GePtTe (100) surface (space group P2<sub>1</sub>3, No. 198) by r2SCAN+rVV10 -> γ<sub>surf</sub> 1.08 J/m²
As<sub>4</sub>Ga<sub>6</sub>GeSe<sub>5</sub> (space group Imm2, No. 44) by DFT-r2SCAN -> bulk modulus B<sub>0</sub> 49 GPa
AgK<sub>3</sub>O (space group Pm-3m, No. 221) by DFT-r2SCAN -> V/N 29.7 Å3/atom
BiSY<sub>2</sub> (space group R-3m, No. 166) by DFT-r2SCAN -> formation energy from the elements -1.61 eV/atom